Task: estimate the r2SCAN+rVV10 result for CuPt2 (C2/m).
Answer: bulk modulus 247 GPa

Task: estimate the DFT (r2SCAN) result for the (100) surface of FeRu2OsGeSi3 (P21).
Answer: r2SCAN molecular adsorption energy of CH4 -0.18 eV

Task: estimate the DFT (r2SCAN) result for Fe4GeTe (P-62m).
Answer: net magnetization 1.68 Bohr magnetons per atom

Q: What does DFT (r2SCAN) give for B8Hf5Sn2 (P-6m2)?
A: The ⟨γ⟩_Wulff is 1.34 J m⁻², the dominant facet family's share of the equilibrium crystal shape (ECS) area is 64 %, the equilibrium morphology flatness is 3.49, the particle elongation (Gibbs–Wulff construction) is 1, the sphericity of the equilibrium crystal shape is 0.71 and the E_f of a 5 nm nanoparticle is -0.702 eV per atom.

Task: estimate the DFT (r2SCAN) result for Sr2Ni2GeP (Aem2).
Answer: formation energy per atom -0.77 eV per atom

Task: estimate the hybrid DFT (HSE06) result for K3Mg2SbO6 (C2/m).
Answer: calculated VBM–CBM gap 5.10 eV

Q: What does DFT (r2SCAN) give for 4H-CSi?
A: The hydrogenic donor binding energy is 53.8 meV, the donor Bohr radius is 13.4 Å and the static dielectric constant for point-charge screening is 10.0.

Task: estimate the r2SCAN+rVV10 result for Cu4Te4Ti (P-43m).
Answer: cell volume per atom 23.4 Å³ per atom